Simulation summary

According to LDA, a neutral O vacancy (next to 2 Ti) in Sr2TiNbO6 (P4/mmm) (30-atom cell) has a mean outward shift of the defect site's first shell of neighbours of 0.060 Å and a largest shift of a host atom of 0.175 Å.
According to PBE, a neutral Sr vacancy in Ba3SrO4 (Pm-3m) (32-atom cell) has a mean outward shift of the defect site's first shell of neighbours of 0.305 Å and a largest shift of a host atom of 0.305 Å.
At the PBE level, a neutral Au vacancy (next to 4 Cd and 8 Ni) in Ni3Au2Cd3 (Pmmm) (32-atom cell) shows a mean outward shift of the defect site's first shell of neighbours of -0.050 Å and a largest shift of a host atom of 0.413 Å.
According to r2SCAN, V_C⁰ in TiC (P6_3/mmc) (supercell size: 32 atoms) has a mean outward shift of the defect site's first shell of neighbours of 0.056 Å and a largest shift of a host atom of 0.098 Å.
According to PBE, a neutral N-on-Sc antisite (site 1 of 2) in Sc2InAl2N5 (R3m) (40-atom cell) has a mean outward shift of the defect site's first shell of neighbours of -0.203 Å and a largest shift of a host atom of 0.535 Å.
At the PBEsol level, a neutral Si-on-C antisite (next to 3 Hf and 1 Si) in HfSiC2 (P63mc) (32-atom cell) shows a mean outward shift of the defect site's first shell of neighbours of 0.324 Å and a largest shift of a host atom of 0.626 Å.
According to PBE, a neutral Si vacancy (next to 4 Ge) in SnSi2CGe2 (Imm2) (30-atom cell) has a mean outward shift of the defect site's first shell of neighbours of -0.498 Å and a largest shift of a host atom of 0.652 Å.
According to rev-vdW-DF2, a neutral Nb vacancy in NbWTe4 (P-6m2) (24-atom cell) has a mean outward shift of the defect site's first shell of neighbours of 0.004 Å and a largest shift of a host atom of 0.060 Å.
At the PBEsol level, V_Al⁰ in AlIn2P2Sb (Imm2) (supercell size: 30 atoms) shows a mean outward shift of the defect site's first shell of neighbours of -0.318 Å and a largest shift of a host atom of 0.610 Å.
According to PBE, a neutral Ru vacancy in MoRu (P-6m2) (36-atom cell) has a mean outward shift of the defect site's first shell of neighbours of -0.005 Å and a largest shift of a host atom of 0.051 Å.
According to PBE, v_O⁰ (next to 2 Hf and 1 V) in VHfO4 (Cmmm) (supercell size: 24 atoms) has a mean outward shift of the defect site's first shell of neighbours of 0.203 Å and a largest shift of a host atom of 0.288 Å.
According to PBE+D3(BJ), a neutral Te vacancy (site 1 of 2) in MoSTe (P-3m1) (36-atom cell) has a mean outward shift of the defect site's first shell of neighbours of -0.083 Å and a largest shift of a host atom of 0.097 Å.
At the PBEsol level, V_N⁰ (site 4 of 8) in GaInN2 (P3m1) (supercell size: 48 atoms) shows a mean outward shift of the defect site's first shell of neighbours of -0.070 Å and a largest shift of a host atom of 0.175 Å.
According to PBE, V_Hg⁰ (site 2 of 3) in CdHgS2 (Cm) (supercell size: 36 atoms) has a mean outward shift of the defect site's first shell of neighbours of -0.107 Å and a largest shift of a host atom of 0.163 Å.
At the r2SCAN level, C_N⁰ in HfTiCN (R3m) (supercell size: 28 atoms) shows a mean outward shift of the defect site's first shell of neighbours of -0.013 Å and a largest shift of a host atom of 0.022 Å.
According to PBEsol, Cu_W⁰ in Al5CuMoW (P4/mmm) (supercell size: 32 atoms) has a mean outward shift of the defect site's first shell of neighbours of 0.001 Å and a largest shift of a host atom of 0.096 Å.